[ωB97X-D3(BJ)] gaseous SnOF2, name: difluorooxotin: harmonic wavenumber (mode 1 of 6 in ascending order) = 149 cm-1, harmonic wavenumber (mode 2 of 6 in ascending order) = 162 cm-1, harmonic wavenumber (mode 3 of 6 in ascending order) = 196 cm-1, harmonic wavenumber (mode 4 of 6 in ascending order) = 650 cm-1, harmonic wavenumber (mode 5 of 6 in ascending order) = 660 cm-1, harmonic wavenumber (mode 6 of 6 in ascending order) = 858 cm-1
[ωB97X-D3(BJ)] gaseous GaHCl, name: chlorohydridogallium: harmonic wavenumber (mode 1 of 3 in ascending order) = 407 cm-1, harmonic wavenumber (mode 2 of 3 in ascending order) = 540 cm-1, harmonic wavenumber (mode 3 of 3 in ascending order) = 1808 cm-1
[HSE06 at r2SCAN's lattice] InGaZnO4 (P2/m), N on O's site, Ga and Zn ordered in rows, charge +4, C1 symmetry, local vibrational mode: the 3rd highest of 3 found about its light atoms, mostly of atoms other than the defect's N (remark: its lab check passed, but had no case like this; further local modes may be missing): harmonic wavenumber = 785 cm-1
[r2SCAN+rVV10] otherwise Cl-covered Si(001)-2×1, gain peak (mostly the Si-H stretch of SiH bonded to three Si) in the infrared difference spectrum (after less before, reacting groups only, field normal to the surface, 20 cm-1 line width) of the step H2Se(g) → SeH* + H* (at the two atoms of one dimer (bare Si and bare Si)), 2.4 nm² cell (remark: the product may have lower forms): harmonic wavenumber = 2187 cm-1
[DFT-r2SCAN] wurtzite ZnO, O self-interstitial, charge 0, C1 but nearly Cs symmetry, local vibrational mode: the highest of 4, mainly a stretch of O-O (remark: its lab check passed, but had no case like this): harmonic wavenumber = 934 cm-1, harmonic wavenumber (¹⁸O in place of ¹⁶O at the defect's O) = 908 cm-1, harmonic wavenumber (¹⁸O in place of ¹⁶O at an O 1.47 Å from the defect's O) = 908 cm-1
[r2SCAN+rVV10] clean Ru(0001) surface, band of the bend of CH bonded to two C and Ru (mixed with the skeletal bend at CH bonded to two C and Ru; the 5th highest in wavenumber of 7 such; one mode per cell) at the reacting site after the step aniline → NHPh* + H* (aniline dissociates at a bond to H), 1.0 nm² surface cell (remark: such values missed their lab check in r2SCAN+rVV10; the product may have lower forms): harmonic wavenumber = 992 cm-1, harmonic wavenumber with D in place of H = 905 cm-1
[r2SCAN+rVV10] H-covered Ge(111), loss peak (mostly the Ge-H stretch of GeH bonded to three Ge) in the infrared difference spectrum (after less before, reacting groups only, field normal to the surface, 20 cm-1 line width) of the step GeH3(g) + H* → GeH4(g) (at a surface Ge atom), 1.2 nm² cell (remark: the product may have lower forms): harmonic wavenumber = 2044 cm-1
[r2SCAN+rVV10] AlN(10-10) with 1 ML NH2 atop surface Al and 1 ML H atop surface N (one per site), band of the symmetric N-H stretch of weakly hydrogen-bonded NH2 bonded to Al (6 modes per cell) at the reacting site before the step N-H* + MoO2Cl2 → N-MoO2Cl* + HCl, 0.9 nm² surface cell: harmonic wavenumber (intensity-weighted mean) = 3444 cm-1, harmonic wavenumber with D in place of H = 2496 cm-1
[r2SCAN+rVV10] hydroxylated monoclinic HfO2(-111) slab carrying 2.3 bridging and 2.3 terminal OH groups per square nanometer, gain peak (mostly the symmetric C-H stretch of CH2 bonded to C and S) in the infrared difference spectrum (after less before, reacting groups only, field normal to the surface, 20 cm-1 line width) of the step OH* + EtSH → SEt* + H2O, 1.3 nm² surface cell (remark: such values missed their lab check in r2SCAN+rVV10; the product may have lower forms): harmonic wavenumber = 3041 cm-1
[DFT-r2SCAN] cubic Y2O3 (Ia-3), Si on Y's site, charge -1, C1 symmetry, local vibrational mode: the 2nd highest of 3, mainly a stretch of O-Si (remark: its lab check passed, but had no case like this): harmonic wavenumber = 758 cm-1, harmonic wavenumber (³⁰Si in place of ²⁸Si at the defect's Si) = 748 cm-1, harmonic wavenumber (¹⁸O in place of ¹⁶O at an O 1.70 Å from the defect's Si) = 737 cm-1
[r2SCAN+rVV10] (0001)-oriented β-Si3N4 with 6.0 NH2 and 6.0 NH surface species per nm², band of the Hf-N stretch of NH2 bonded to Hf (mixed with the rock of NH2 bonded to Hf and Si; motion of the slab's own bonds; one mode per cell) at the reacting site after the step N-HfCl3* + NH3 → N-HfCl2(NH2)* + HCl (earlier: HfCl4 binds at N-H and loses Cl as HCl), 1.5 nm² surface cell (remark: such values missed their lab check in r2SCAN+rVV10; the product may have lower forms; less sure, as it couples to atoms that were held): harmonic wavenumber = 505 cm-1
[HSE06 at r2SCAN's lattice] alpha-Al2O3, interstitial H atom complexed with Ca at the Al position, charge +1, C1 symmetry, local vibrational mode: the 3rd highest of 3, a bend or wag of H across its bond to O: harmonic wavenumber = 1024 cm-1
[ωB97X-D3(BJ)] gaseous WOS2⁺, doublet, rearranged, cation of: oxodisulfidotungsten: harmonic wavenumber (mode 1 of 6 in ascending order) = 205 cm-1, harmonic wavenumber (mode 2 of 6 in ascending order) = 214 cm-1, harmonic wavenumber (mode 3 of 6 in ascending order) = 378 cm-1, harmonic wavenumber (mode 4 of 6 in ascending order) = 413 cm-1, harmonic wavenumber (mode 5 of 6 in ascending order) = 583 cm-1, harmonic wavenumber (mode 6 of 6 in ascending order) = 1110 cm-1
[ωB97X-D3(BJ)] gaseous AsF3⁻, doublet, anion of: arsenic trifluoride: harmonic wavenumber (mode 1 of 6 in ascending order) = 88 cm-1, harmonic wavenumber (mode 2 of 6 in ascending order) = 206 cm-1, harmonic wavenumber (mode 3 of 6 in ascending order) = 315 cm-1, harmonic wavenumber (mode 4 of 6 in ascending order) = 411 cm-1, harmonic wavenumber (mode 5 of 6 in ascending order) = 428 cm-1, harmonic wavenumber (mode 6 of 6 in ascending order) = 631 cm-1
[rev-vdW-DF2] amorphous SiO2 with 4.1 OH/nm², band of the Si-O stretch of OH bonded to Si (mixed with the motion of the slab's own bonds; one mode per cell) at the reacting site after the step O-H* + (O)2HfCl2* → (O)3HfCl* + HCl (earlier: HfCl4 binds at O-H and loses Cl as HCl, then the grafted group loses Cl as HCl to another O-H), 1.5 nm² surface cell (remark: such values missed their lab check in r2SCAN+rVV10; one small patch, and a learned potential made the glass; the product may have lower forms): harmonic wavenumber = 924 cm-1
[ωB97X-D3(BJ)] gaseous ReO(OH), name: hydroxooxorhenium: harmonic wavenumber (mode 1 of 6 in ascending order) = 154 cm-1, harmonic wavenumber (mode 2 of 6 in ascending order) = 416 cm-1, harmonic wavenumber (mode 3 of 6 in ascending order) = 572 cm-1, harmonic wavenumber (mode 4 of 6 in ascending order) = 765 cm-1, harmonic wavenumber (mode 5 of 6 in ascending order) = 1086 cm-1, harmonic wavenumber (mode 6 of 6 in ascending order) = 3946 cm-1